First-principles data

* Zr3Cu2Ga4 in C2/m: r²SCAN electrons per atom (filled shells, Ga 4p) 2.5, band centre from the Fermi level (filled shells, Ga 4p) -2.83 eV
* Pt2O2F3 in C2/c: r²SCAN electrons per atom (filled shells, Pt 5d) 7.7, band centre from the Fermi level (filled shells, Pt 5d) -4.24 eV, electrons per atom (filled shells, O 2p) 4.8, band centre from the Fermi level (filled shells, O 2p) -5.50 eV, electrons per atom (filled shells, F 2p) 5.5, band centre from the Fermi level (filled shells, F 2p) -5.77 eV